alpha-As2Se3, Cl substituting for Se, on the 4e site with 2 As neighbours at a mean 2.41 Å by DD-RSH-CAM => minimum Cl–As interatomic distance in charge state +1 2.22 Å, off-center displacement of Cl (charge state +1) 0.17 Å, minimum Cl–As interatomic distance in charge state 0 2.22 Å, off-center displacement of Cl (charge state 0) 0.37 Å, minimum Cl–As interatomic distance in charge state -1 2.21 Å, off-center displacement of Cl (charge state -1) 0.40 Å